r²SCAN+rVV10 gives tetragonal Sc5GeS4 in #87 a calculated band gap of 0.0 eV.
r2SCAN meta-GGA gives hexagonal Sc2CdN in #194 a net moment of 0.0 μB/atom.
DD-r²SCANH with spin-orbit coupling gives rhombohedral CsHf2(AsO4)3 in #167 an excess of the least direct gap over the band gap by DD-r2SCANH of 0.00 eV.
r2SCAN meta-GGA predicts that the (01-18) rhombohedral Zr3NbC2N2 surface in #166 has an adsorption energy of whole NH3 in r2SCAN of -1.02 eV.
HSE06 hybrid DFT predicts that monoclinic Bi8Ge7NbTe20 in #8 has a calculated band gap of 0.5 eV.
HSE06 hybrid DFT gives tetragonal Cu2BeSiTe4 in #82 a volume of 25 Å³/atom.
DFT (PBEsol) predicts that tetragonal HfGeSe in #129 has a net moment of 0.0 μB/atom.
the study of a defect in HSE06 (with r²SCAN's lattice and size correction) gives a substitutional selenium impurity at the hafnium site (SeHf) in o-HfO2 in #29 a defect's donor level by HSE06, below the conduction-band bottom of 4.83 eV, a defect's acceptor level by HSE06, above the valence-band top of 3.60 eV and a defect's deepest level by HSE06, from the nearer band edge of 2.49 eV.
r²SCAN+rVV10 gives γ-Bi2Sn2O7 a bulk modulus of 180 GPa.
r2SCAN meta-GGA predicts that the (310) tetragonal SrAg9Zn2 surface in #141 has a surface energy of 0.9 J/m2.
r2SCAN meta-GGA predicts that the (120) tetragonal ZrTi2Ge surface in #86 has a surface energy of 1.9 J/m2.
r2SCAN meta-GGA predicts that the (10-12) surface of C14 SrMg2 in P63/mmc has a surface energy of 0.7 J/m2.
r2SCAN meta-GGA gives orthorhombic Ni5IrIn3PbSn2 in #25 (remark: with spin-orbit coupling) an energy above competing phases of 56 meV/atom.
r2SCAN meta-GGA predicts that CsCaCo4P4 in P4/mmm has a bulk modulus of 66 GPa.
r²SCAN+rVV10 gives tetragonal AgHg2AlTe4 in #121 a density of 6.69 g/cm³, an energy above competing phases of 2 meV/atom and a cohesive energy of 2.56 eV/atom.
r²SCANh gives orthorhombic Y3CoO6 in #36 a largest atomic moment of 2.80 μB, a magnetisation of 0.35 T and a lead of parallel spins over the best other order of 1 meV per magnetic atom.
r²SCAN+rVV10 predicts that ScTe2 in Immm has a shear modulus of 29 GPa and a Young's modulus of 74 GPa.
r2SCAN meta-GGA gives monoclinic Li24RhNb7O32 in #8 a volume of 9 Å³/atom.
r2SCAN meta-GGA predicts that hexagonal Zr2BTe in #194 has a shear modulus of 86 GPa and a Young's modulus of 209 GPa.
r2SCAN meta-GGA predicts that the (110) tetragonal Hg4BeSe5 surface in #82 has a surface energy of 0.3 J/m2.
r²SCANh gives chalcopyrite AgAlTe2 a net moment of 0.0 μB/atom.
HSE06 hybrid DFT gives tetragonal Sr3Cu2Sc2O5S2 in #139 a calculated band gap of 3.0 eV. In experiments on it, the band gap is 3.14 eV (undoped).
r2SCAN meta-GGA predicts that the (111) tetragonal Ni2TiO4 surface in #91 has a surface energy of 1.3 J/m2.
r2SCAN meta-GGA gives monoclinic Ca2BiScO6 in #14 a net moment of 0.0 μB/atom.